At the HSE06 hybrid DFT level, an interstitial Ni atom in hexagonal boron nitride shows a Ni–N nearest-neighbour bond length for charge +2 of 2.18 Å, a Ni–N nearest-neighbour bond length for charge +1 of 2.20 Å, a Ni–N nearest-neighbour bond length for charge 0 of 1.93 Å and a Ni–B nearest-neighbour bond length for charge -2 of 2.02 Å.
At the r2SCAN meta-GGA level, Ni on the Ga site in GaAl7N8 [Cm, No. 8] (alloy with ordered site occupancies) shows a Ni–N nearest-neighbour bond length for charge -1 of 2.00 Å, a Ni off-site displacement, q = -1 of 0.05 Å, a Ni–N nearest-neighbour bond length for charge -2 of 2.01 Å and a Ni off-site displacement, q = -2 of 0.27 Å.